compound  symmetry  method  remark  enthalpy of formation [eV/atom]
Ca3Ni4In4  I-43m  HSE06  doubtful: it includes the strain energy of another functional's geometry  -0.32